| compound | space group | method | bulk modulus [GPa] | expt. |
|---|---|---|---|---|
| SrScSn | P4/nmm | r2SCAN meta-GGA | 42 | - |
| Y2PtZn | Amm2 | r2SCAN meta-GGA | 84 | - |
| CaRhAlSi2 | I-4m2 | r2SCAN meta-GGA | 114 | - |
| MoRuP2 | P63/mmc | r2SCAN meta-GGA | 228 | - |
| Sr3InBi3 | Pnma | r2SCAN+rVV10 | 33 | - |
| ErPt2Si | Pnma | r2SCAN meta-GGA | 165 | - |
| Ca3Ag2In | Cmmm | r2SCAN meta-GGA | 40 | - |
| ZrTa3C4 | I4/mmm | r2SCAN meta-GGA | 312 | - |
| Ca2Cu | C2/m | r2SCAN meta-GGA | 25 | - |
| Ca3Sn2N2 | I4/mmm | r2SCAN meta-GGA | 67 | - |
| CaMg2SbN | P4/mmm | r2SCAN meta-GGA | 76 | - |
| monoclinic wolframite-type CuWO4 | - | r2SCAN meta-GGA | 145 | CuWO4 (P-1): bulk modulus = 139 GPa |